ordered TlBr0.8I0.2 (#12) by PET-OMAD-S (machine-learned potential) (remark: without LO-TO splitting) => ω_max(Γ) 87 cm-1
davemaoite (calcium metasilicate) (#221) by DD-r²SCANH => computed smallest direct gap 8.424 eV
Sc4P3S (Cmmm) by r2SCAN => computed band gap 0.00 eV
CaAg2SnTe4 (#121) by HSE06 => ρ 5.078 g/cc, nearest-neighbor distance averaged over all atoms 2.819 Å, a-axis length 6.815 Å, unit cell dimension c 12.46 Å, average Te-site bond length (4 nearest neighbors) 2.876 Å
BaSrSb2O6 (Cm) by LDA => average electron effective mass 0.31 m_0
Ta5VIrSb (#25) by SevenNet-l3i5 (machine-learned potential) (remark: without LO-TO splitting) => ω_max(Γ) 229 cm-1
MgNa2SnS4 (I-4) by LDA => cell volume per atom 23.8 A^3/atom
MgAuSb (F-43m) by LDA => average DOS within approximately ±0.2 eV of the Fermi level 0.176 states/eV per atom, mean Fermi speed 7.020 10⁵ m/s
H4MnO2Cl2 (#12), ε_[001] = -3%, uniaxial by HSE06 (remark: not the ground state) => net magnetic moment μ 0.56 Bohr magnetons per atom
L12 Ni3In, [001], [110] shear strain component = +4.5% by r2SCAN => average DOS within approximately ±0.2 eV of the Fermi level 0.697 states/eV per atom, mean Fermi speed 2.952 10⁵ m/s, degree of spin polarisation around E_F -63.49 %, largest on-site spin moment 0.356 μB, ΔE vs. the undeformed cell 9.010 meV per atom, shearing stress 4.998 GPa
SnS2 (tin disulfide), two-dimensional crystal, in-plane ε_xx = ε_yy = +3% by PET-OMat-S (machine-learned potential) => ΔE vs. the undeformed cell 17.38 meV per atom, average in-plane stress σ_2D (+ tensile, − compressive) 2.186 N/m
WRu2Zn (#225) by AM05 => average DOS within approximately ±0.2 eV of the Fermi level 0.161 states/eV per atom, mean Fermi speed 5.069 10⁵ m/s, G_Hill 122.6 GPa, Young's modulus E in the Hill approximation 322.6 GPa, C11 427.0 GPa, C12 224.1 GPa
Y4S3O4 (#38), at a pressure of 4.5 GPa by PBEsol => directionally averaged hole effective mass (harmonic mean) 0.892 m_0
AgCuNiSn (Pmmm), on the lattice of AgCuPdSn by rVV10 => net magnetic moment μ 0.00 Bohr magnetons per atom
PbS2O8 (#12) by HSE06+BSE => ground-state direct-exciton binding energy 1.163 eV, lowest dipole-allowed exciton energy 1.833 eV
Mg6SeS2Te3 (#157) by r²SCAN0 => computed smallest direct gap 3.460 eV